DFT results

1. cleavage of the Si–O bond by aqueous OH⁻ in the SiF3-OSi(OH)F2 cluster model of SiO2, 3 additional explicit water molecules, 1 M etchant, associative mechanism: PBE0-D3(BJ)/SMD//B3LYP-D4 (remark: this method missed its lab check; the change with temperature is unreliable) log10 of the Eyring rate per bond in s⁻¹ (80 °C, 1 mol/L of etchant) 3.3